Al3B [Cmcm] | r²SCAN | computed band gap: 0.00 eV